Task: estimate the PBEsol result for the Si(001) slab with an extra 3 Cl, 1 P and 1 Si (config. 082105).
Answer: energy difference ΔE with respect to the starting configuration -1.78 eV